{"compound": "ScGaZnO4", "space_group": "R3m, No. 160", "method": "SevenNet-0 (machine-learned potential)", "formation energy from the elements [eV/atom]": -2.37}
{"compound": "Mg3MnO4", "space_group": "C2/m, No. 12", "system": "uniaxial strain ε = +0.75% along [001]", "method": "DFT-PBEsol", "magnetization M [μ_B/atom]": 0.00}
{"compound": "SnGeSi2O8", "space_group": "Cmmm", "method": "rigid-ion Morse (force field)", "remark": "without LO-TO splitting", "highest-frequency Γ mode without LO–TO splitting [cm⁻¹]": 974}
{"compound": "wurtzite InN", "method": "DFT-PBEsol", "lattice parameter along the a axis [angstrom]": 3.532, "c lattice constant [angstrom]": 5.707, "ρ [g/cc]": 6.941, "mean nearest-neighbour distance [angstrom]": 2.153, "shortest bond length from In to its first coordination sphere [angstrom]": 2.153, "longest In bond length in the first coordination shell [angstrom]": 2.162, "measured": "a = 3.54 Å (wurtzite, 298 K), density 6.78 g/cm³ (wurtzite)"}
{"compound": "rock salt ZrN", "space_group": "Fm-3m, No. 225", "system": "biaxially strained by +3% in the (001) plane, cell otherwise fixed", "method": "PET-OMAD-S (machine-learned potential)", "E_strained − E_unstrained [meV per atom]": 37.03, "average in-plane stress (tensile positive) [GPa]": 15.51}
{"compound": "Ag2Se", "space_group": "Pn-3m", "method": "WC", "electron effective mass [m₀]": 0.27, "measured": "Ag2Se (P212121): electron mass 0.19 m_e (in equilibrium with silver)"}
{"compound": "SnSiGe2", "space_group": "P31m", "system": "+1.5% biaxial strain in the (0001) plane", "method": "PET-OMat-S (machine-learned potential)", "E_strained − E_unstrained [meV per atom]": 4.691, "average in-plane stress (tensile positive) [GPa]": 1.860}
{"compound": "SrCdAlSi2", "space_group": "P3m1, No. 156", "method": "DFT-PBE", "average volume per atom [A^3/atom]": 24.3}
{"compound": "Ni4GeSi3", "space_group": "Pm, No. 6", "system": "at a pressure of 16 GPa", "method": "DFT-PBE", "average volume per atom [A^3/atom]": 11.6}
{"compound": "Li2FeCoO4", "space_group": "R-3m, No. 166", "method": "DFT-PBEsol", "remark": "doubtful: the cells may be in different spin or electronic states, so their differences needn't come from the stated change", "ρ [g/cc]": 5.054, "mean nearest-neighbour distance [angstrom]": 1.955}
{"compound": "TaS2", "space_group": "R-3m", "method": "optB88-vdW", "remark": "doubtful: it includes the strain energy of another functional's geometry", "formation energy from the elements [eV/atom]": -1.26, "measured": "TaS2 (phase not stated): formation enthalpy -84.6 kcal/mol (298 K)"}
{"compound": "NbTi3O8", "space_group": "C2/m, No. 12", "system": "under biaxial strain of -2.4% in the (001) plane", "method": "DFT-PBE", "theoretical E_gap [eV]": 0.00}